Computed values

Calculations on orthorhombic TiW (Cmmm, no. 65) with EAM (force field) (remark: without LO-TO splitting) yield a maximum zone-center phonon frequency (no LO-TO splitting) of 285 cm⁻¹.